Computed values

With DFT-HSE06, we obtain for C replacing Si (C_Si) in β-Si3N4 (in its lowest form at each charge) (remark: the supercell may bias an open shell's anisotropy; a charge isn't stable at this strain; not checked against measurements) a strain-induced shift in formation energy under -2% in-plane biaxial strain on (001), q = +1, EF = E_VBM of 74 meV.

Calculations on Ti replacing Si (Ti_Si) in 4H-SiC (space group P6_3mc) (in its lowest form at each charge) with DFT-HSE06 (remark: a charge isn't stable at this strain; not checked against measurements) yield a strain-induced shift in formation energy under -2% in-plane biaxial strain on (001), q = -1, EF = E_VBM of 387 meV.